Calculated properties

According to CCSD(T)//PBE0-D3(BJ), the gas-phase reaction InH2Et → InH2 + Et (remark: not checked against measurements) has a bond-breaking enthalpy at 298 K of 248.8 kJ/mol.